Calculated properties

Formula; Symmetry; Case; Theory; Surface relaxation Δz of the outer Sr atoms (relative to the slab center, outward positive) [Å]; Surface relaxation Δz of the outer Ga atoms (relative to the slab center, outward positive) [Å]
tetragonal SrCoZn2Ga (001); P4/mmm; top layer half a layer of SrGa, then CoZn2; r2SCAN; -0.24; -0.02